{"formula": "O vacancy near the interface of HfO2/SiO2 on Si(001)", "case": "0.1 Å past interface 1, in the a-SiO2 film covering the top (001) face of Si, site's bonded neighbours: 2 Si", "xc": "TASK", "remark": "one site in one model; shallow levels aren't counted", "stable charge across the gap of Si [e]": 0.00}
{"formula": "O-vacancy defect near the SiO2/Si(001) interface, structure 2", "case": "d = 0.2 Å from interface 1 into a-SiO2, local coordination 2 × Si", "xc": "r2SCAN", "remark": "one site in one model; shallow levels aren't counted", "stable charge across the gap of Si [e]": 0.00}
{"formula": "Si4O5N2 on Si(001)", "case": "Si dangling bond (backed by three Si, a centre of the Pb family) with added H near the interface, 0.9 Å into the Si from interface 1", "xc": "HISS", "remark": "one site in one model; shallow levels aren't counted; a lower structure may be missing", "stable charge across the gap of Si [e]": 0.00}
{"formula": "Si on Hf's site near the interface of HfO2 on Si(001)", "case": "4.1 Å into amorphous HfO2 from interface 2, the lower (001) face of Si against HfO2, site bonded to 7 O", "xc": "HSE06", "remark": "one site in one model; shallow levels aren't counted", "stable charge across the gap of Si [e]": 0.00}